{"compound": "Fe2Ti3O9", "space_group": "C2/c, #15", "method": "r2SCAN", "largest atomic moment [μB]": 3.73, "magnetisation [T]": 0.00, "lead of parallel spins over the best other order [meV per magnetic atom]": -91}
{"compound": "FeSn(BO3)2", "space_group": "R-3, #148", "method": "r2SCAN", "largest atomic moment [μB]": 3.47, "magnetisation [T]": 0.00}
{"compound": "Sr4Ir6O19", "space_group": "I23, #197", "method": "r2SCAN", "largest atomic moment [μB]": 0.51, "magnetisation [T]": 0.00, "size of the spin polarisation at Fermi level [%]": 0.00, "lead of parallel spins over the best other order [meV per magnetic atom]": -19}
{"compound": "TiMnOs2", "space_group": "Fm-3m, #225", "method": "r2SCAN", "remark": "the magnetic order is undecided", "largest atomic moment [μB]": 3.34, "magnetisation [T]": 0.66, "size of the spin polarisation at Fermi level [%]": 74, "lead of parallel spins over the best other order [meV per magnetic atom]": 1}
{"compound": "NaNd2FeO6", "space_group": "P2_1/c, #14", "method": "r2SCAN+U", "remark": "4f moments left out", "largest atomic moment [μB]": 2.70, "magnetisation [T]": 0.00, "lead of parallel spins over the best other order [meV per magnetic atom]": -1}
{"compound": "Na2BiCu4O8", "space_group": "Ibam", "method": "r2SCAN", "largest atomic moment [μB]": 0.20, "magnetisation [T]": 0.00, "size of the spin polarisation at Fermi level [%]": 0.00, "lead of parallel spins over the best other order [meV per magnetic atom]": -4.6}
{"compound": "Sc2MnAl3", "space_group": "P6_3/mmc, #194", "method": "r2SCAN", "largest atomic moment [μB]": 3.48, "magnetisation [T]": 0.37, "size of the spin polarisation at Fermi level [%]": 1, "lead of parallel spins over the best other order [meV per magnetic atom]": 9}
{"compound": "Zr3Ga2", "space_group": "P4/mbm, #127", "method": "r2SCAN", "largest atomic moment [μB]": 0.57, "magnetisation [T]": 0.00, "size of the spin polarisation at Fermi level [%]": 0.00, "lead of parallel spins over the best other order [meV per magnetic atom]": -31}